First-principles data

With PBE, we obtain for a neutral B vacancy in Al2BP3 (I-4m2) (30-atom cell) (remark: doubtful) a total spin moment per cell of 0.000 μ_B and a maximum local spin moment of 0.000 μ_B.
With PBE, we obtain for InGa3As2Sb2 (Fmm2) a Voigt–Reuss–Hill shear modulus of 29.47 GPa, an E_VRH of 73.53 GPa, a highest Γ-point phonon frequency of the simulation cell of 227.7 cm^-1, an In2AsSb–Ga2AsSb mixing energy (P-4m2 endmembers as reference) of 8.584 meV atom⁻¹, a Poisson's ratio from the Hill-averaged bulk and shear moduli of 0.248 and a hardness (Vickers, empirical estimate) of 4.450 GPa.
With PBEsol, we obtain for a (100)-oriented surface of FeB-type HfSi (10.3 Å film) a DOS near EF (about ±0.2 eV) of 0.491 states/eV per atom.
With LDA, we obtain for a neutral In-on-P antisite in In2Ga2PAs3 (Pmm2) (32-atom cell) a calculated ε(lowest unoccupied) − ε(highest occupied) of 0.000 eV.
Calculations on the (100) surface of Nd2CuO4 (I4/mmm) (5.8 Å film) with SevenNet-l3i5 (machine-learned potential) yield a γ_surf of 1.11 J/m².
With r2SCAN, we obtain for a (110)-oriented surface of zinc-blende GaN (F-43m) (8.0 Å film) an electron affinity (EA) of 4.21 eV. Experiment gives GaN (P63mc) an electron affinity of 4.1 eV (n-type).
Calculations on Pt2PbO4 (P-1) with PBE (remark: doubtful) yield a DOS near EF (about ±0.4 eV) of 0.301 states/eV per atom.
Calculations on a neutral native nitrogen interstitial in ordered Ge0.5Si2.5N4 (Pm) (42-atom cell, from the pure elements) with PBEsol (remark: doubtful: it includes the strain energy of another functional's geometry) yield a formation enthalpy of 4.82 eV.
With LDA, we obtain for the (100) surface of PtNiSi2 (Pmn21) (3.5 Å film) an electron work function of 4.80 eV.
Calculations on ordered ZnSe0.75S0.25 (P-43m) with PBE yield an E_f of -0.72 eV/atom.
With PBEsol+D3(BJ), we obtain for the neutral iodine vacancy in NaCl-type CsI (32-atom cell) a total spin moment per cell of 0.959 μ_B and a maximum local spin moment of 0.006 μ_B.
With LDA, we obtain for a (010)-oriented surface of AlAs3GaIn (Imm2) (6.2 Å film) a calculated minimum direct band gap of 0.792 eV.
Calculations on Ba2NaAgCu2O4 (P-1) with PBE (remark: doubtful) yield a hole effective mass (harmonic mean over directions) of 2.032 mₑ.
With SCAN, we obtain for the neutral nickel vacancy in MnNi2Si (Fm-3m) (32-atom cell) a DOS near EF (about ±0.4 eV) of 0.538 states/eV per atom, a spin polarisation in the vicinity of the Fermi level of -29.81 %, a total spin moment per cell of 33.42 μ_B and a maximum local spin moment of 3.734 μ_B.
Calculations on TiNbCo6 (P4/mmm) with PBE yield an a of 3.624 Å, a unit-cell edge length c of 7.224 Å, a calculated density of 8.650 g/cm3, a ⟨dNN⟩ of 2.543 Å and an average distance from Nb to its 12 nearest neighbors of 2.575 Å.
Calculations on MnMo (Cmmm) with WC yield a DOS near EF (about ±0.2 eV) of 0.965 states/eV per atom, an average band velocity magnitude at EF of 4.323 10⁵ m/s, a spin polarisation in the vicinity of the Fermi level of 39.70 % and a maximum local spin moment of 1.632 μ_B.
With r2SCAN, we obtain for a cobalt-on-iridium substitution in Ir2Se3 (Pbcn) (12.5% Co) an a of 8.927 Å, a lattice parameter b of 6.319 Å, a unit-cell edge length c of 6.457 Å, an average bond length at the dopant site (6 nearest neighbors) of 2.444 Å and a change in cell volume per atom of -1.389 %.
Calculations on F6KTiTl (P3m1) with PBE (remark: doubtful: it includes the strain energy of another functional's geometry) yield a K2TiF6–Tl2TiF6 mixing energy (P-3m1 endmembers as reference) of 3.734 meV atom⁻¹.
Calculations on CGe3Si4 (Cm) with GFN1-xTB (tight binding) yield a DOS near EF (about ±0.4 eV) of 0.147 states/eV per atom and a SiGe–SiC mixing energy (P63mc endmembers as reference) of 148.1 meV atom⁻¹.
Calculations on the (11-20) surface of InAlO3 (R3c) (10.3 Å film) with PBEsol yield an electron affinity (EA) of 4.80 eV.
Calculations on a (100)-oriented surface of Al3CuLa (I4mm) (8.6 Å film) with PBE yield a γ_surf of 1.27 J/m².
Calculations on a (11-20)-oriented surface of Co2Fe (P-3m1) (6.2 Å film) with PBEsol (remark: doubtful) yield a DOS near EF (about ±0.2 eV) of 1.106 states/eV per atom.
With HSE06, we obtain for a (10-10)-oriented surface of w-BN (6.6 Å film) an electron affinity (EA) of 0.93 eV. Experiment gives BN (cubic, F-43m) an electron affinity of -0.3 eV.
Calculations on the (001) surface of MoFe2B4 (Immm) (18.8 Å film) with r2SCAN yield a magnetic moment per atom of 0.37 μ_B/atom.